Simulation summary

| Crystal | Space group | System | Theory | Calculated HOMO-LUMO energy gap ΔEHL [eV] |
|---|---|---|---|---|
| ordered InP0.375As0.5Sb0.125 | #160 | Cu_i^0, 48-atom supercell | hybrid DFT (HSE06) | 0.000 |
| ClF3K2Pd | #38 | - | hybrid DFT (HSE06) | 3.340 |
| GaIn5P3Sb3 | #156 | Se_Sb (site 1 of 3), site fraction 1/9 | hybrid DFT (HSE06) | 0.000 |
| ordered Ge0.1875Si0.8125 | #5 | v_Si^0 (site 4 of 7), 48-atom supercell | hybrid DFT (HSE06) | 0.000 |
| ordered Hg0.5Zn0.5Se0.5Te0.5 | #160 | Tl_Hg (next to 3 Se and 1 Te), site fraction 1/8 | hybrid DFT (HSE06) | 0.000 |
| SnSiGe2 | Pm | neutral Sn-on-Ge antisite (next to 3 Ge and 1 Sn), 32-atom cell | DFT-LDA | 0.000 |
| ordered In0.75Ga0.25As0.625Sb0.375 | #6 | Te_Sb (next to 1 Ga and 3 In), site fraction 1/6 | hybrid DFT (HSE06) | 0.000 |
| bismuth sulfide | #2 | v_S^0 (6-fold site), 30-atom supercell | DFT (r2SCAN) | 0.032 |